| Compound | System | Theory | TS bond length of the new Sc-O bond [Å] | TS bond length of the new H-O bond [Å] | TS bond length of the new H-C bond [Å] | Interatomic O-H distance at the TS for the shorter of two bonds that break [Å] | Transition-state O-H bond length, longer of the two bonds broken [Å] | Sc-C distance at the transition state (a bond that the reaction breaks, shortest of 5) [Å] |
|---|---|---|---|---|---|---|---|---|
| (101) face of α-cristobalite (SiO$_{2}$) bearing 4.9 single silanols (≡Si–OH) per square nanometre | reaction O-Sc(C5H5)2* + H2O → O-Sc(C5H5)(OH)* + CpH (co-reactant's ligand exchange; following O-H* + ScCp3 → O-Sc(C5H5)2* + CpH; the grafted Sc is bonded to one O and one OH of the surface), simulation cell of area 1.63 nm² | r²SCAN+rVV10 | 2.06 | 1.40 | 1.27 | 1.06 | 1.39 | 2.57 |